{"compound": "quartz (SiO2)", "space_group": "P3_221, no. 154", "system": "germanium at the silicon position (GeSi), charge -1, spin 1/2, about C1 symmetry, nucleus: O with 2 Si at 1.60 to 1.63 Å, 3.29 Å from the atom with the most spin", "method": "HSE06", "remark": "a lower, rearranged state exists", "¹⁷O A-tensor eigenvalue of smallest magnitude [MHz]": -13.1, "¹⁷O principal hyperfine coupling constant (middle by magnitude) [MHz]": -13.2, "¹⁷O HFC principal value Aii (greatest in magnitude) [MHz]": -16.5, "core-polarization contribution to the ¹⁷O isotropic hyperfine coupling constant [MHz]": 0.41}